monoclinic hafnium oxide (P21/c, No. 14), point defect As_Hf, charge -2, spin 1/2, about C1 symmetry, nucleus: O with 3 Hf at 2.05 to 2.14 Å, 2.37 Å from the atom with the most spin; r²SCAN on HSE06 geometries (remark: this charge is never the stable one; in a test radical the isotropic part was over 25% off the all-electron value); isotropic ¹⁷O hyperfine constant A_iso: -27.3 MHz; oxygen-17 anisotropic hyperfine constant b, defined by A∥ = a + 2b: -5.49 MHz
alpha-quartz SiO2 (P3221), As on Si's site next to interstitial O, charge 0, spin 1/2, about C1 symmetry, nucleus: O with 1 As at 1.72 Å, part of the defect and with the most spin; DD-PBE0 on HSE06 geometries; isotropic ¹⁷O hyperfine constant A_iso: -45.8 MHz; oxygen-17 anisotropic hyperfine constant b, defined by A∥ = a + 2b: -136 MHz; ¹⁷O quadrupolar coupling constant C_Q: 12.2 MHz; spin-up minus spin-down electron count in the atom's Voronoi cell: 0.880 electrons
monoclinic zirconia, C_O-V_O associate, charge +1, spin 1/2, on the O site with 4 Zr at a mean 2.21 Å and the O site with 3 Zr at a mean 2.09 Å, about C1 symmetry, nucleus: O with 3 Zr at 2.03 to 2.19 Å, 3.05 Å from the atom with the most spin; r²SCAN on HSE06 geometries (remark: this charge is never the stable one; in a test radical the isotropic part was over 25% off the all-electron value); isotropic ¹⁷O hyperfine constant A_iso: -5.92 MHz; oxygen-17 anisotropic hyperfine constant b, defined by A∥ = a + 2b: -4.24 MHz
HZO (Pc, No. 7), C_O-V_O associate, polar orthorhombic phase, Hf and Zr in alternate (001) planes, charge -1, spin 1/2, on the O site with 1 Hf and 2 Zr at a mean 2.11 Å and the O site with 2 Hf and 2 Zr at a mean 2.19 Å, about C1 symmetry, nucleus: O with 2 Zr at 2.13 to 2.18 Å and 2 Hf at 2.13 to 2.28 Å, 2.18 Å from the atom with the most spin; PBEsol on HSE06 geometries (remark: this charge is never the stable one); isotropic ¹⁷O hyperfine constant A_iso: -16.4 MHz; oxygen-17 anisotropic hyperfine constant b, defined by A∥ = a + 2b: -2.02 MHz; ¹⁷O quadrupolar coupling constant C_Q: -1.11 MHz; spin-up minus spin-down electron count in the atom's Voronoi cell: 0.016 electrons
InGaZnO4 (P2/m), P on O's site, Ga and Zn ordered in rows, charge +2, spin 1/2, on the O site with 2 Ga and 2 Zn at a mean 2.03 Å, about C1 symmetry, nucleus: O with 2 Ga at 1.94 to 1.96 Å and 2 Zn at 1.99 to 2.07 Å, 3.26 Å from the atom with the most spin; r²SCAN on HSE06 geometries (remark: this charge is never the stable one; in a test radical the isotropic part was over 25% off the all-electron value); isotropic ¹⁷O hyperfine constant A_iso: -23.9 MHz; oxygen-17 anisotropic hyperfine constant b, defined by A∥ = a + 2b: -8.45 MHz
bixbyite In2O3 (Ia-3), Mg on In's site next to a vacancy of In, charge 0, spin 1, on the In site with 6 O at a mean 2.18 Å and the In site with 6 O at a mean 2.19 Å, about C1 symmetry, nucleus: O with 3 In at 2.06 to 2.15 Å, 3.61 Å from the atom with the most spin; r²SCAN on HSE06 geometries (remark: in a test radical the isotropic part was over 25% off the all-electron value); isotropic ¹⁷O hyperfine constant A_iso: -4.56 MHz; oxygen-17 anisotropic hyperfine constant b, defined by A∥ = a + 2b: -4.25 MHz
wurtzite ZnO (P63mc), Mg on Zn's site next to a vacancy of Zn, charge 0, spin 1, about C1 symmetry, nucleus: O with 3 Zn at 2.01 Å, with the most spin; r²SCAN on HSE06 geometries (remark: in a test radical the isotropic part was over 25% off the all-electron value); isotropic ¹⁷O hyperfine constant A_iso: -34.4 MHz; oxygen-17 anisotropic hyperfine constant b, defined by A∥ = a + 2b: -40.8 MHz
tetragonal strontium titanate (I4/mcm, No. 140), point defect V_Ti, charge -3, spin 1/2, about C1 symmetry, nucleus: O with 2 Ti at 1.97 to 2.07 Å and 3 Sr at 2.70 to 2.80 Å, 2.33 Å from the atom with the most spin; r²SCAN on HSE06 geometries (remark: this charge is never the stable one; some of the distortion may be the host's own; in a test radical the isotropic part was over 25% off the all-electron value); isotropic ¹⁷O hyperfine constant A_iso: -60.5 MHz; oxygen-17 anisotropic hyperfine constant b, defined by A∥ = a + 2b: -46.6 MHz
Si2N2O (Cmc21), Cu on Si's site, charge -2, spin 1/2, about C1 symmetry, nucleus: O with 1 Si at 1.57 Å and 1 Cu at 1.85 Å, 1.85 Å from the atom with the most spin; HSE06; isotropic ¹⁷O hyperfine constant A_iso: -34.2 MHz; oxygen-17 anisotropic hyperfine constant b, defined by A∥ = a + 2b: -9.61 MHz; ¹⁷O quadrupolar coupling constant C_Q: -2.92 MHz; η: 0.70; spin-up minus spin-down electron count in the atom's Voronoi cell: 0.052 electrons; integrated s spin density inside the atomic PAW sphere: 0.004 electrons
alpha-alumina, H_i-H_i associate, charge +1, spin 1/2, about C1 symmetry, nucleus: O with 4 Al at 1.86 to 2.00 Å and 2 H at 1.99 to 2.12 Å, 2.12 Å from the atom with the most spin; r²SCAN on HSE06 geometries (remark: this charge is never the stable one; in a test radical the isotropic part was over 25% off the all-electron value); isotropic ¹⁷O hyperfine constant A_iso: -30.3 MHz; oxygen-17 anisotropic hyperfine constant b, defined by A∥ = a + 2b: -9.76 MHz
hafnium silicate (I41/amd, No. 141), point defect V_O, charge -3, spin 1/2, about Cs symmetry, nucleus: O with 1 Si at 1.77 Å and 2 Hf at 2.09 to 2.20 Å, 3.76 Å from the atom with the most spin; DD-PBE0 on HSE06 geometries (remark: the state is in doubt); isotropic ¹⁷O hyperfine constant A_iso: 2.00 MHz; oxygen-17 anisotropic hyperfine constant b, defined by A∥ = a + 2b: -1.62 MHz; ¹⁷O quadrupolar coupling constant C_Q: -2.97 MHz; spin-up minus spin-down electron count in the atom's Voronoi cell: 0.016 electrons